Computed values

Calculations on triclinic Mg11SbZn6S18 [P1] with DFT-HSE06 yield a computed widest gap near the Fermi level of 1.239 eV, a computed gap between filled and empty levels of 1.239 eV and a largest spin moment on one atom of 0.337 μB.
Calculations on Au2InSn2Sb [R3m] with HSE03 yield a density of states within about 0.4 eV of the Fermi level of 0.363 states/eV per atom.
Calculations on palladium-site gold in orthorhombic PdAg5 [Cmmm] (1 in 6) with r2SCAN+rVV10 (remark: doubtful) yield a density of states within about 0.4 eV of the Fermi level of 0.262 states/eV per atom.
Calculations on orthorhombic TiWCo4Ru2Al4 [Pmm2] with DFT-r2SCAN yield a density of 8.462 g/cm³, a mean distance to the nearest neighbour of 2.509 Å, a lattice constant a of 2.964 Å, a lattice constant b of 4.163 Å, a lattice constant c of 12.37 Å and a mean distance from Ru to its 8 nearest neighbours of 2.563 Å.
Calculations on the (110) face of cubic TaCo2In [Fm-3m] (6.4 Å film) with DFT-r2SCAN yield a work function of 4.6 eV.
Calculations on a neutral nickel antisite on the iridium site in rhombohedral Ir3NiB3 [R-3] (28-atom cell, from the pure elements) with SOGGA (remark: doubtful: it includes the strain energy of another functional's geometry) yield a formation energy of 0.1 eV.
With DFT-r2SCAN, we obtain for Cs substituting for K in KGaH [C2/m] (1 in 24) a substitution energy of 0.2 eV.
With PBEsol+DMFT, we obtain for rhombohedral Zr2VFe3 [R-3m] a largest lasting moment of a d shell in the paramagnet of 0.441 μB and a largest instantaneous moment of a d shell of 1.853 μB.
Calculations on the (010) surface of Ba2PdPH [P21/m] (8.8 Å film) with PET-MAD-S 1.6 (machine-learned potential) yield a surface energy of 0.5 J/m².
With r2SCAN+rVV10, we obtain for the (110) face of orthorhombic SnGe2 [Imma] (4.0 Å film, hydrogen-capped) (remark: doubtful: it includes the strain energy of another functional's geometry) a surface energy relative to the bulk and H2 molecules of 0.471 J/m².
With rigid-ion Morse (force field), we obtain for the (010) face of monoclinic Mg2GeSiO6 [P21/c] (10.1 Å film) a surface energy of 1.8 J/m².
With v2-sregTM, we obtain for the (110) face of tetragonal Zr2PdGa [P4/mmm] (4.3 Å film) a work function of 3.8 eV.
With DFT-HSE06, we obtain for neutral interstitial tellurium in monoclinic Cd7ZnSe5Te3 [Pm] (32-atom cell, from the pure elements) a formation energy of 2.0 eV.
Calculations on a neutral oxygen vacancy (3-fold site) in orthorhombic LiAlSi2O6 [C222] (40-atom cell) with DD-r2SCANH yield a computed widest gap near the Fermi level of 7.909 eV and a computed gap between filled and empty levels of 7.909 eV.
With DFT-r2SCAN, we obtain for the (110) surface of TiIrCuAl [F-43m] (4.3 Å film) a density of states within about 0.2 eV of the Fermi level of 1.162 states/eV per atom.
Calculations on Mn substituting for Mo in HfZr2MoC4 [R3m] (1 in 4) with DFT-r2SCAN yield a lattice constant a of 3.257 Å, a lattice constant c of 31.59 Å, a mean distance from the doped site to its 6 nearest neighbours of 2.201 Å and a change in volume per atom of -0.384 %.
With DFT-HSE06, we obtain for monoclinic Zr3Ga3Al [C2/m] a density of states within about 0.4 eV of the Fermi level of 0.384 states/eV per atom.
Calculations on a neutral zinc antisite on the palladium site (next to 4 Cu, 6 Pd and 4 Zn) in tetragonal Pd3CuZn2 [P4/mmm] (24-atom cell, from the pure elements) with DFT (LDA) (remark: doubtful: it includes the strain energy of another functional's geometry) yield a formation energy of 0.7 eV.
Calculations on the (010) surface of HfZr2Rh2NiAl3 [Amm2] (18.2 Å film) with DFT-PBEsol yield a density of states within about 0.2 eV of the Fermi level of 0.712 states/eV per atom.
With DFT-r2SCAN, we obtain for trigonal Ir3RhAl6 [P3m1] a lattice constant a of 4.171 Å and a lattice constant c of 10.25 Å.
Calculations on orthorhombic Fe3PtPd2 [Pmmm] with BEEF-vdW yield a density of states within about 0.2 eV of the Fermi level of 0.619 states/eV per atom, a spin polarisation near the Fermi level of -52.65 % and a largest spin moment on one atom of 2.941 μB.
With DFT-PBEsol, we obtain for triclinic BeCd4SeS4 [P1] an electron effective mass of 0.14 electron masses.
Calculations on CoPt5Ni4 [P4/mmm] with WC yield a density of states within about 0.4 eV of the Fermi level of 1.423 states/eV per atom, a spin polarisation near the Fermi level of -33.76 % and a largest spin moment on one atom of 1.911 μB.
Calculations on the (11-20) face of rhombohedral Mg2Pb3S3Se2 [R3m] (4.0 Å film) with AM05 yield a computed smallest direct gap of 2.377 eV.
With DFT-PBEsol, we obtain for the (110) face of full-Heusler TiCo2Ge (8.2 Å film) a work function of 4.3 eV.
With DFT-r2SCAN, we obtain for a neutral tin vacancy in tetragonal MgAgSn [I4/mmm] (30-atom cell) a mean outward shift of the defect site's first shell of neighbours of -0.046 Å and a largest shift of a host atom of 0.102 Å.
With HISS, we obtain for the (100) surface of Cd4MnS4Se [I-4] (4.6 Å film) a computed band gap of 2.5 eV.
With OFR2, we obtain for orthorhombic Ag5Se2S [Imm2] a density of states within about 0.2 eV of the Fermi level of 0.515 states/eV per atom.
With DFT-HSE06, we obtain for orthorhombic Y3Ir [Pnma] a density of states within about 0.4 eV of the Fermi level of 0.780 states/eV per atom.
Calculations on a thin film exposing the (110) face of ScAuAgGa (about 9 Å thick, with Cu for the outermost Ag) with DFT-HSE06 yield a computed band gap of 0.0 eV.
Calculations on a neutral platinum antisite on the tellurium site in trigonal Sc6PtTe2 [P31m] (27-atom cell) with DFT-HSE06 yield a density of states within about 0.4 eV of the Fermi level of 0.828 states/eV per atom.
With DFT-r2SCAN, we obtain for rhombohedral In4PSb3 [R3m] a lattice constant a of 4.523 Å and a lattice constant c of 44.38 Å.